Compound & Space group & Case & Method & Volume [Å³ per atom] \\
\hline
FePtNi₄ & Cmmm & +4.5% biaxial strain in the (100) plane & DFT (r2SCAN) & 12 \\